Compound, Symmetry, Case, Theory, N(E) within ~0.2 eV of E_F [states/eV per atom], E_strain [meV/atom], Mean biaxial stress (tension positive) [GPa]
La4PdAg3, Pmm2, "+1.5% equibiaxial strain in (001), other strain components zero", HISS+SOC, 0.733, 4.200, 1.480